Calculated properties

hydroxylated α-cristobalite SiO₂(101) (single silanols, 4.9 OH/nm²), band of the torsion of OH bonded to Si (mixed with the bend of OH bonded to Ta; the higher in wavenumber of 2 such; one mode per cell) at the reacting site before the step Ta-O-H* + HfCl4 → Ta-O-HfCl3* + HCl (earlier: TaCl5 binds at O-H and loses Cl as HCl, then H2O replaces the grafted group's Cl with OH, releasing HCl (four times)), 1.6 nm² cell / rev-vdW-DF2 (remark: not checked against measurements) / IR intensity per cell with the field normal to the surface 27 km/mol